DFT results

- rhombohedral Ni6MnFe2Si3O16 [R3m]: HSE (remark: the magnetic order is undecided) net magnetic moment μ 0.61 μB per atom
- VOSe [C2/m]: r²SCAN+rVV10 (remark: the magnetic order is undecided) net magnetic moment μ 0.35 μB per atom
- NbFe2Rh3 [P4/mmm]: r²SCAN net magnetic moment μ 1.21 μB per atom
- Mn4GaGe [P4/nmm]: r²SCAN net magnetic moment μ 0.00 μB per atom
- hexagonal V3In2Sn5 [P6/mmm]: r²SCAN (remark: the magnetic order is undecided) net magnetic moment μ 0.07 μB per atom
- tetragonal SrTiInSi2 [P42/mmc]: r²SCAN net magnetic moment μ 0.00 μB per atom
- chalcopyrite-type silver iron sulfide: r²SCAN net magnetic moment μ 0.00 μB per atom
- monoclinic Lu4O5 [C2]: r²SCAN net magnetic moment μ 0.00 μB per atom